(101) ZnIn2SnAs4 surface (space group I-42m, no. 121), top layer half a plane of Zn, then As, from the bulk band edges | HSE06 | ionization potential: 5.1 eV